CdPt5Sb (space group P4/mmm); HSE12; DOS near EF (about ±0.2 eV): 0.291 states/eV per atom; polycrystalline shear modulus in the Voigt-Reuss-Hill approximation: 63.90 GPa; Young's modulus (Voigt–Reuss–Hill average): 173.0 GPa; c11: 247.9 GPa; c12: 169.3 GPa; c13: 170.5 GPa
La2CuGaSb (space group P4/mmm); DFT-PBEsol (remark: without LO-TO splitting); highest optical phonon frequency at Γ: 386 cm⁻¹